DFT results

O2 on Te's site in free-standing monolayer 2H-MoTe2 by HSE06 -> stable charge state at midgap Fermi level 0.00 e, highest stable charge state 0.00 e, q<sub>min</sub> (stable charge states) -1 e
Ti on W's site beside O on Se's site in free-standing monolayer 2H-WSe2 by r2SCAN+rVV10 -> stable charge state at midgap Fermi level -1 e
N adsorbed on free-standing single-layer 2H-MoSe<sub>2</sub> by r2SCAN+rVV10 -> stable charge state at midgap Fermi level 0.00 e
substitutional defect Pd_S in an unsupported 2H-WS<sub>2</sub> sheet one monolayer thick by dielectric-dependent range-separated hybrid r2SCAN -> stable charge state at midgap Fermi level 0.00 e, highest stable charge state 0.00 e, q<sub>min</sub> (stable charge states) -1 e